Computed values

crystal & space group & system & functional & cell volume per atom [Å^3/atom] \\
\hline
zinc-blende aluminum phosphide & F$\bar{4}$3m, no. 216 & (001) in-plane biaxial strain of -3% & PET-MAD-S 1.6 (machine-learned potential) & 19.9 \\
CuAu-ordered GaAlAs$_{2}$ & P$\bar{4}$m2, no. 115 & - & r²SCAN & 22.8 \\